Simulation summary

rev-vdW-DF2 gives ordered CuVSe1.5S1.5 in Pm, No. 6 (-1.5% uniaxial strain along [001]) a volume of 17.8 A^3/atom.
r2SCAN gives GeSiTi in Amm2, No. 38 a volume of 15.1 A^3/atom.
PBEsol predicts that barium strontium ruthenium oxide (Ba2SrRuO6) in I4/m, No. 87 has a volume of 15.2 A^3/atom.
MACE-MPA-0 (machine-learned potential) predicts that Ru3Mo3Ni2 in P4mm has a volume of 13.8 A^3/atom.